Computed values

With PBEsol on HSE06 geometries, we obtain for a nearest-neighbor C_As–Ga_As pair in zinc-blende gallium arsenide (charge 0, spin 1/2, about Cs symmetry, nucleus: As with 4 Ga at 2.46 to 2.48 Å, 3.79 Å from the atom with the most spin, mean of 2 alike) (remark: probably depends on the cell's size; the isotropic part lacks core polarization; in a test radical the isotropic part was over 25% off the all-electron value) a Fermi contact hyperfine constant of ⁷⁵As of 18.7 MHz and a b(⁷⁵As) (anisotropic hf term, A∥ = a + 2b) of 9.60 MHz.